Crystal  Space group  Functional  Dominant hopping parameter t for the frontier d bands [eV]  on-site energy spread within the frontier d manifold [eV]  Energy width of the frontier d-orbital band [eV]  Electronic dimensionality from the connectivity of the dominant hopping integrals
KCu2H3O2(SO4)2  C2/m  DFT-PBEsol  0.095  0.00  0.55  1